Calculated properties

crystal; symmetry; system; theory; average DOS within approximately ±0.4 eV of the Fermi level [states/eV per atom]
YPt9Ga2; P4/mmm; neutral Pt vacancy (site 1 of 4), 24-atom cell; r2SCAN+SOC; 0.553
monoclinic Hf4TiCrC4; C2/m; -; HSE; 0.383